{"formula": "a-SiO2 carrying 1.4 free OH nm⁻²", "case": "reaction Si(CH3COO)4* + 4 H* (on O) → Si vacancy holding 4 H + Si(CH3COO)4(g) at a top Si atom (originally bonded to 4 O), periodic surface cell, 1.45 nm² in area", "xc": "HSE06-D3(BJ)//r2SCAN+rVV10", "remark": "not checked against measurements; a state may be metastable; another Si also takes a fifth neighbour, which the equation doesn't show; one patch of a glass that a learned potential made; the site is in a strained three-membered ring; the surface is metastable, as it has a lower form", "energy cost of releasing the etch product from the surface into the gas phase [eV]": 2.33}
{"formula": "low-density amorphous InGaZnO4 (5.24 g/cm³)", "case": "O atom (bonded to 1 Ga and 2 Zn; 3.65 Å from the defect) at an O vacancy (charge +2; the missing O was bonded to 1 In, 1 Ga and 1 Zn; nearest metals Ga at 2.4 Å, In at 2.5 Å, Zn at 2.6 Å, Ga at 2.8 Å and Zn at 3.3 Å)", "xc": "r2SCAN", "remark": "not checked against measurements; a learned potential made the glass; without the cell's charged background, about 0.2 eV higher per unit of positive charge; with the core hole its sign may differ", "ΔEB(O 1s, initial state) with respect to the pristine-film O average [eV]": 0.26, "initial-state ΔBE(O 1s) vs. the same atom without the defect [eV]": 0.31}
{"formula": "Al(CH3)2Cl(ads) → Al(CH3)2(ads) + Cl(ads) on Al-terminated Ni2Al3(10-11)", "xc": "optB88-vdW//rev-vdW-DF2", "remark": "this method puts whole depositions too far uphill", "energy of reaction with all species adsorbed separately [eV]": -0.02}
{"formula": "cubic tantalum(IV) carbide", "sg": "Fm-3m, No. 225", "case": "freestanding 1.74-nm-thick (110)-oriented thin film, number of atomic layers N = 11", "xc": "r2SCAN", "geometry-optimised interlayer separation (layers 1 and 2 from the top) [Å]": 1.423, "geometry-optimised interlayer separation (layers 2 and 3 from the top) [Å]": 1.643, "geometry-optimised interlayer separation (layers 3 and 4 from the top) [Å]": 1.583}
{"formula": "surface reaction CH3OH* → CH2OH* + H* over Rh(111) in the presence of 1.9 adsorbed acac groups per nm²", "case": "1.57 nm² cell, acac: acetylacetonate", "xc": "rev-vdW-DF2", "remark": "this method missed its lab check on clean surfaces' barriers; the barrier may be too high, as the path starts above the reactants' lowest state; the clean surface's cell may differ in width", "ΔEa,app (covered − clean), with gas-phase reference states [eV]": -0.21}
{"formula": "interstitial H in amorphous In-Ga-O with an In/Ga atomic ratio of 1/1", "case": "structure 4, 180 atoms per cell", "xc": "HSE06 + transition-state theory with r2SCAN prefactors", "remark": "a learned potential made the glass; the activation energy is too high, to judge by measurements", "log10 of the diffusion prefactor in cm²/s (charge +1, 100 to 400 °C)": -1.4}
{"formula": "orthorhombic ordered Mg0.5Zn0.5O", "sg": "Pmc21, No. 26", "case": "N_{O}, ordered alloy structure, 2a position with a local environment of 2 Mg and 2 Zn, site–neighbour distances averaging 1.98 Å", "xc": "DD-RSH-CAM", "remark": "an unsure finite-size correction; a charge may not be stable; the host's gap may be too wide; this method missed its lab check", "(+5/+4) defect level above the top of the valence band [eV]": 0.97, "(+5/+4) defect level below the bottom of the conduction band [eV]": 4.76}
{"formula": "bare α-Fe2O3(01-12)", "case": "reaction Fe(HCOO)2* + HCOOH(g) → Fe(HCOO)3* + H* (on O) at a top Fe atom (originally bonded to 5 O), 1.35 nm² cell", "xc": "RPBE//r2SCAN+rVV10", "remark": "not checked against measurements; a state may be metastable; the last uptake includes an O atom's return to its site", "energy of reaction for ligand uptake [eV]": -0.32}
{"formula": "zinc blende boron nitride", "case": "Si_{B}–Si_{B}, charge +1, spin 1/2, about C2v symmetry, nucleus: N with 2 B at 1.52 Å and 2 Si at 1.71 Å, 1.71 Å from the atom with the most spin", "xc": "PBEsol on HSE06 geometries", "isotropic part of the nitrogen-14 hyperfine tensor [MHz]": 33.5, "axial part b of the ¹⁴N hyperfine interaction (A∥ = a_iso + 2b) [MHz]": 3.63, "¹⁴N nuclear quadrupole coupling constant [MHz]": -1.01, "Voronoi atomic spin population ρ [electrons]": 0.078}
{"formula": "Hf adatom on a free-standing 1H-MoSe2 monolayer with two neighbouring V_Se2 column vacancies, top and bottom Se missing in each", "xc": "rev-vdW-DF2 on r2SCAN+rVV10 geometries", "remark": "the same calculation in r2SCAN+rVV10 missed its lab check", "energy at the penetration transition state, referenced to the free atom [eV]": -5.66, "energy at the top of the pass-through path measured from the adatom state on the pristine monolayer [eV]": -3.56}
{"formula": "amorphous phase of In-Ga-Zn-O with 3:1:1 cation stoichiometry", "case": "O atom (bonded to 2 In and 2 Ga; 2.91 Å from the defect) at interstitial H (charge +1; as a hydroxyl; nearest metals Ga at 2.4 Å, Zn at 2.4 Å, Zn at 2.7 Å, In at 3.0 Å and In at 3.2 Å)", "xc": "r2SCAN", "remark": "not checked against measurements; a learned potential made the glass; without the cell's charged background, about 0.2 eV higher per unit of positive charge; with the core hole its sign may differ", "ΔEB(O 1s, initial state) with respect to the pristine-film O average [eV]": -0.15, "initial-state ΔBE(O 1s) vs. the same atom without the defect [eV]": 0.22}
{"formula": "uncovered (110) surface of SnO2 with the rutile structure", "case": "ordered monolayer of the thiol C11H25NS (R-SH → RS* + H*, R = 11-aminoundecyl, H* on a surface anion), 2.33 × 10¹⁴ molecules/cm², 1 per cell", "xc": "rev-vdW-DF2", "remark": "not checked against measurements; sensitive to the slab's thickness", "energy of reaction per attached molecule starting from the unfunctionalised substrate and the gas (negative if downhill) [eV]": -2.89, "reaction energy per unit area relative to the uncoated surface and gas-phase molecules (negative = favorable) [eV/nm²]": -6.7}